Computed values

Q: What does r2SCAN+rVV10 give for SrMg (100) on TiN (100), coincidence cell 2?
A: The W_sep is 1.29 J/m², the shortest interfacial contact distance is 2.07 Å and the contact potential difference Φ(SrMg) − Φ(TiN) is 0.590 eV.